Simulation summary

formula  space group  system  method  remark  oxygen-17 hyperfine interaction tensor eigenvalue closest to zero [MHz]  intermediate-magnitude principal value of the ¹⁷O hyperfine tensor [MHz]  oxygen-17 hyperfine interaction tensor eigenvalue farthest from zero [MHz]  core-polarization contribution to the ¹⁷O isotropic hyperfine coupling constant [MHz]
alpha-quartz silica  P3221  Cd_Si center, charge +2, spin 2, about C2 symmetry, nucleus: O with 2 Si at 1.59 to 1.63 Å, 2.49 Å from the atom with the most spin, mean of 2 alike  HSE06  a lower, rearranged state exists; the ground state is unsure  0.98  1.02  -8.31  2.50
monoclinic zirconium dioxide  -  nearest-neighbor Sc_Zr–H_i pair, charge +1, spin 1/2, about C1 symmetry, nucleus: O with 3 Zr at 2.06 to 2.17 Å, 2.8 Å from the atom with the most spin  HSE06  a lower, rearranged state exists  0.62  0.84  -12.9  3.73
rutile titanium dioxide  -  Os_Ti center, charge +3, spin 1/2, about D2h symmetry, nucleus: O with 1 Os at 1.88 Å and 2 Ti at 2.07 to 2.09 Å, 1.88 Å from the atom with the most spin, mean of 4 alike  HSE06  -  9.55  12.5  -32.2  9.45
ferroelectric orthorhombic hafnia  -  nearest-neighbor Sr_Hf–H_i pair, charge 0, spin 1/2, about C1 symmetry, nucleus: O with 1 O at 2.06 Å, 2 Hf at 2.08 to 2.09 Å and 1 Sr at 2.32 Å, with the most spin  HSE06  this charge is never the stable one; the electron may be partly the host's own  38.7  39.7  -251  82.8
HfZrO4  Pc  W on Hf's site next to interstitial H, polar orthorhombic phase, Hf and Zr in alternate (001) planes, charge 0, spin 1/2, about C1 symmetry, nucleus: O with 1 H at 2.08 Å, 1 W at 2.12 Å, 2 Zr at 2.14 to 2.32 Å and 1 Hf at 2.15 Å, 2.12 Å from the atom with the most spin  HSE06  -  -4.25  4.96  9.65  0.35
rock-salt magnesium oxide  -  nearest-neighbor Ga_Mg–Ti_Mg pair, charge 0, spin 1/2, about C2v symmetry, nucleus: O with 5 Mg at 2.01 to 2.16 Å and 1 Ga at 2.24 Å, 3.5 Å from the atom with the most spin, mean of 2 alike  HSE06  this charge is never the stable one  12.5  13.9  17.9  -0.68
alpha-aluminum oxide  -  nearest-neighbor Mg_Al–Mg_Al pair, charge 0, spin 1, about Ci symmetry, nucleus: O with 4 Al at 1.85 to 2.00 Å, 2.62 Å from the atom with the most spin, mean of 2 alike  HSE06  -  1.89  1.95  -5.95  2.01
cubic Y2O3  Ia-3  Ge on Y's site next to interstitial O, charge +2, spin 1/2, on the Y site with 6 O at a mean 2.28 Å, about C1 symmetry, nucleus: O with 1 O at 1.44 Å and 3 Y at 2.25 to 2.39 Å, 3.45 Å from the atom with the most spin  HSE06  -  1.86  3.64  -8.96  2.25
rutile GeO2  P42/mnm  Cd on Ge's site, charge -1, spin 1/2, about D2h symmetry, nucleus: O with 2 Ge at 1.79 Å and 1 Cd at 2.11 Å, 2.11 Å from the atom with the most spin, mean of 2 alike  HSE06  -  8.23  8.45  8.49  -0.28
β-gallium(III) oxide  -  Sb_Ga center, charge +1, spin 1/2, on the Ga site with 6 O at a mean 2.00 Å, about Cs symmetry, nucleus: O with 2 Ga at 1.86 to 1.99 Å and 1 Sb at 2.05 Å, 2.05 Å from the atom with the most spin, mean of 2 alike  HSE06  this charge is never the stable one  -91.5  -91.9  -141  12.0
rutile tin dioxide  P42/mnm  C_O center, charge +3, spin 1/2, about C1 symmetry, nucleus: O with 3 Sn at 2.03 to 2.12 Å, 2.75 Å from the atom with the most spin  HSE06  this charge is never the stable one; a lower, rearranged state exists  -16.0  -16.4  -44.3  7.53
wurtzite zinc oxide  -  nearest-neighbor Li_Zn–S_O pair, charge 0, spin 1/2, about Cs symmetry, nucleus: O with 4 Zn at 1.95 to 1.99 Å, 3.34 Å from the atom with the most spin, mean of 2 alike  HSE06  this charge is never the stable one  0.40  0.45  -19.2  5.63
zircon-type hafnium silicate  -  nearest-neighbor B_Si–B_Si pair, charge -1, spin 1/2, about C1 symmetry, nucleus: O with 1 B at 1.45 Å and 2 Hf at 2.13 to 2.23 Å, 2.51 Å from the atom with the most spin  HSE06  this charge is never the stable one  3.42  3.69  -15.9  5.22